r2SCAN+D4 with independent particles and HSE06's gap, where absorption reaches 1 per μm predicts that Ga1 Ge1 Se1 [P-3m1] has a photon energy at which absorption reaches 1 per μm of 1.26 eV.